Calculated properties

orthorhombic NiPt4RuSi4 (space group Amm2), -0.5% [100] uniaxial strain
functional: WC
computed VBM–CBM gap: 0.00 eV

orthorhombic ZrGeW2Si2 (space group Amm2)
functional: r2SCAN
computed VBM–CBM gap: 0.00 eV

rhombohedral Cr2Ta5 (space group R-3m)
functional: r2SCAN
electronic density of states near the Fermi level (within about 0.2 eV): 1.010 states/eV per atom

orthorhombic CuAg7 (space group Cmmm)
functional: PET-MAD-S 1.6 (machine-learned potential)
E_f: 0.05 eV atom⁻¹

trigonal AuPt2Sr6 (space group P-31m)
functional: optB88-vdW
E_f: -0.69 eV atom⁻¹

tetragonal CuPd6Pt (space group P4/mmm)
functional: PBEsol
mean atomic volume: 14.3 Å^3/atom

orthorhombic ordered GaSb0.5As0.5 (space group Pmn2_1)
functional: PBEsol
mean atomic volume: 25.2 Å^3/atom

orthorhombic Ru3ZrN4 (space group Cmmm)
functional: PBEsol
mean atomic volume: 10.0 Å^3/atom

orthorhombic SnNa2I4 (space group Cmmm)
functional: PBEsol
computed VBM–CBM gap: 2.27 eV

full-Heusler GaCo2Zr (space group Fm-3m)
functional: OFR2
mean atomic volume: 13.4 Å^3/atom

TlRuCrO6 (space group P-31m)
functional: PBEsol
remark: doubtful
mean atomic volume: 11.7 Å^3/atom

SnHg3S4 (space group P-43m), +2% biaxial strain in the (001) plane
functional: GW (G₀W₀@r²SCAN)
computed minimum direct energy gap: 1.588 eV

Co2Sn3Pb (space group Fmm2)
functional: PBEsol
mean atomic volume: 18.3 Å^3/atom

rhombohedral Al2Ga2BaO7 (space group R32)
functional: HSE06
mean atomic volume: 18.2 Å^3/atom

tetragonal Co2YSb2 (space group I4/mmm)
functional: r2SCAN
aggregate compressional wave velocity VP: 4.590 km/s
speed of sound (shear waves, polycrystal): 2.321 km/s
elastic-constant Debye temperature TD: 288.9 K

MnFe3Pd3Ni (space group Pmm2)
functional: r2SCAN
remark: doubtful: the average over energy may be far from the value at the Fermi level itself, and can even change the other way
electronic density of states near the Fermi level (within about 0.2 eV): 0.606 states/eV per atom